DFT-PBEsol predicts that a neutral Sn-on-Se antisite (next to 2 Sn and 1 Ti) in ordered TiSnS<sub>2.5</sub>Se<sub>1.5</sub> [Cm, no. 8] (24-atom cell, from the pure elements) has a ΔE<sub>f</sub> of -0.41 eV.